| Formula | Symmetry | System | Method | Volume [Å3/atom] |
|---|---|---|---|---|
| Sr4Ir4Ga2SiGe | I4mm | +2.4% uniaxial strain along [100] | PET-OMAD-S (machine-learned potential) | 22.7 |